La3CoBi (space group I4/mcm), As_Bi, 1-in-6 replacement by DFT (r2SCAN) => relative change in volume per atom -0.674 %
TiCo2Pt (space group P4/mmm), Au_Pt, doped with 25% gold by DFT (r2SCAN) (remark: doubtful: the cells may be in different spin or electronic states, so their differences needn't come from the stated change) => relative change in volume per atom 4.269 %
Zn2Mo3O8 (space group P63mc), Au substituting for Mo, 1 in 6 by DFT (r2SCAN) (remark: doubtful: the cells may differ in a second way, such as a distortion that only some of them made, so their differences needn't come from the stated change) => relative change in volume per atom 0.204 %
Ca2Cu3ZnGa4 (space group P-4m2), Sn_Ga (site 3 of 3), 1-in-16 replacement by DFT (r2SCAN) => relative change in volume per atom 1.291 %